{"compound": "Bi2RuVO6", "space_group": "P4/mmm", "system": "at 12 gigapascals", "method": "DFT (PBEsol)", "volume [Å³ per atom]": 11}